Calculations on BiAuPd2 in Fm-3m, no. 225 with r²SCAN yield a wavelength (dip in reflectance) of 740 nm and a reflectance (dip in reflectance) of 48 %.
With r²SCAN, we obtain for Zn2PdMgLa in Imm2, no. 44 a wavelength (dip in reflectance) of 400 nm and a reflectance (dip in reflectance) of 47 %.
Calculations on Rh4SmB4 in P42/nmc, no. 137 with r²SCAN yield a wavelength (dip in reflectance) of 520 nm and a reflectance (dip in reflectance) of 49 %.
Calculations on zirconium nickel stannide (ZrNiSn) in P63mc, no. 186 with r²SCAN yield a wavelength (dip in reflectance) of 430 nm and a reflectance (dip in reflectance) of 45 %.